CaFe$_{2}$PN in Cmcm by HSE06 -> calculated band gap 0.00 eV
Sr$_{4}$LaMn$_{5}$O$_{13}$ in Pm by r2SCAN+U -> gap slope with pressure -8.1 meV/GPa, calculated gap slope with log volume 1.07 eV, calculated least direct gap slope with log volume 0.89 eV, log moment slope with log volume 0.22, hydrostatic bulk modulus 132 GPa